Computed values

compound & case & functional & remark & result \\
\hline
amorphous SiO$_{2}$ surface carrying 4.1 × 10¹⁴ OH/cm² & band of the Si-O stretch of OH bonded to Si (mixed with the motion of the slab's own bonds; one mode per cell) at the reacting site after the step O-H* + SiMe3Cl → O-SiMe2Cl* + CH4, 1.5 nm² cell & DFT (PBEsol) & not checked against measurements; one small patch, and a learned potential made the glass; the product may have lower forms; less sure, as it couples to atoms that were held & infrared band strength per cell for out-of-plane polarisation 45 km/mol \\
AlN(10-10) slab with a single H adsorbed on every top-layer N and a single NH$_{2}$ on every top-layer Al & band of the bend of NH bonded to three Al (the highest in wavenumber of 4 such; one mode per cell) at the reacting site after the step N-H* + SiMe3(NMe2) → N-SiMe3* + HNMe2, 0.9 nm² cell & rev-vdW-DF2 & not checked against measurements; the product may have lower forms & infrared band strength per cell for out-of-plane polarisation 0.0 km/mol \\
pristine Si(100) in the p(2×2) asymmetric-dimer structure & band of the rock of CH3 bonded to Si (the highest in wavenumber of 3 such; 3 modes per cell) at the reacting site after the step SiMe3Cl → SiMe3* + Cl*, 1.2 nm² cell & DFT (PBEsol) & not checked against measurements; the product may have lower forms & infrared band strength per cell for out-of-plane polarisation 68 km/mol \\
hydroxylated m-HfO$_{2}$(-111) (2.3 terminal OH and 2.3 μ-OH per nm²) & band of the O-H stretch of weakly hydrogen-bonded OH bonded to two Hf (one mode per cell) at the reacting site after the step O-H* + HfI4 → O-HfI3* + HI, 1.3 nm² cell & DFT (PBEsol) & not checked against measurements; the product may have lower forms; rough, from few k-points & infrared intensity per cell, sum of the two in-plane polarizations 150 km/mol \\